Computed values

PBEsol gives AlGaPAs (space group Pmm2) (1 + 1 superlattice) a calculated band gap of 1.12 eV.

PBE+D3(BJ) predicts that a 2D sheet of platinum diselenide (PtSe₂) (two layers, parallel, Se over a deeper Se) has a calculated band gap of 0.21 eV.

r2SCAN+D3(BJ) gives Na6BiP (space group P-6m2) (1 + 1 superlattice) a calculated band gap of 0.37 eV.

PBE0@PBE gives a 2D sheet of indium monosulfide (InS) a calculated band gap of 3.36 eV.

PBE gives CuAu-ordered AlGaN₂ (1 + 1 superlattice) a calculated band gap of 2.65 eV.

PBE0 gives CdMgZn₂Se₂S₂ (space group Cmm2) (1 + 1 superlattice) a calculated band gap of 3.14 eV.

As measured, SrTiO3 (Pm-3m) has a band gap of 3.26 eV (perovskite). PBE gives cubic STO (space group Pm3̄m) a calculated band gap of 1.84 eV.

PBEsol gives SnPbSTe (space group Pm) (1 + 1 superlattice) a calculated band gap of 0.40 eV.